First-principles data

## K₄Ni₈Ga (C2/m)
DFT (PBE) results
energy of formation: 0.40 eV/atom

## Ta₃NbC₄ (Cmmm)
DFT (PBE) results
energy of formation: -0.64 eV/atom

## InAs₂AlN₄ (P3m1)
DFT (PBE) results
energy of formation: 0.28 eV/atom

## ZrPdGeSi (Pm)
PW91 results
remark: doubtful: it includes the strain energy of another functional's geometry
energy of formation: -0.45 eV/atom

## PdVSi₂ (Pmc2₁)
DFT (PBE) results
energy of formation: -0.37 eV/atom

## Ru₃Cu₃Al₂ (R3̄m)
SevenNet-l3i5 (machine-learned potential) results
energy of formation: -0.12 eV/atom

## CoFe (R3̄m)
r2SCAN meta-GGA results
remark: doubtful: it includes the strain energy of another functional's geometry
energy of formation: 0.02 eV/atom

## LiDyCo (Pnma)
DFT (PBE) results
energy of formation: 0.01 eV/atom

## La₂Au₂MgSn (P3m1)
r2SCAN meta-GGA results
energy of formation: -0.76 eV/atom

## Ge₂Bi₂S₅ (Cm)
DFT-LDA results
remark: doubtful: it includes the strain energy of another functional's geometry
energy of formation: -0.35 eV/atom

## InBN2 (P-6m2)
MACE-MPA-0 (machine-learned potential) results
remark: doubtful: it includes the strain energy of another functional's geometry
energy of formation: 1.17 eV/atom

## Tl₂Ga₂P₂SbAs (Pmm2)
DFT (PBE) results
energy of formation: -0.02 eV/atom